First-principles data

Q: What does PBEsol give for TiTaHfO$_{6}$ (Imm2)?
A: The magnetic moment per atom is 0.1 Bohr magnetons per atom.

Q: What does LDA give for Al$_{2}$GaNi$_{9}$ (P4/mmm) (+1% uniaxial strain parallel to [100])?
A: The magnetic moment per atom is 0.1 Bohr magnetons per atom.

Task: estimate the HSE06@PBE result for K$_{3}$MoF$_{6}$ (potassium hexafluoromolybdate(III)) (Fm$\bar{3}$m) (P = 10 GPa).
Answer: magnetic moment per atom 0.3 Bohr magnetons per atom

Q: What does PBE+D3(BJ) give for ordered CoS$_{0.5}$Se$_{0.5}$ (P4mm)?
A: The magnetic moment per atom is 0.1 Bohr magnetons per atom.

Task: estimate the PBE result for Al$_{3}$In$_{2}$CuO$_{8}$ (Cm) (under biaxial strain of +0.8% in the (001) plane).
Answer: magnetic moment per atom 0.0 Bohr magnetons per atom

Q: What does r2SCAN0 give for LiHFePO$_{5}$ (P$\bar{1}$) (moments aligned ferromagnetically)?
A: The magnetic moment per atom is 0.6 Bohr magnetons per atom.

Q: What does rSCAN give for Ni$_{5}$Mn$_{3}$ (Im$\bar{3}$m)?
A: The magnetic moment per atom is 1.8 Bohr magnetons per atom.

Task: estimate the SCAN result for L12 Pt$_{3}$Ni.
Answer: magnetic moment per atom 0.0 Bohr magnetons per atom